Simulation summary

Q: What does DFT (r2SCAN) give for the (001) surface of Ti2Ta2C3 in C2/m?
A: The specific surface energy is 2.39 J/m2.